hexagonal Au1 Hg1 La2 Si2 (P-6m2) by DFT-r2SCAN → D_calc 8.362 g cm⁻³, mean NN distance 2.777 Å, length of lattice vector a 4.374 Å, unit-cell edge length c 8.769 Å, average distance from the Hg site to its 3 nearest neighbors 2.525 Å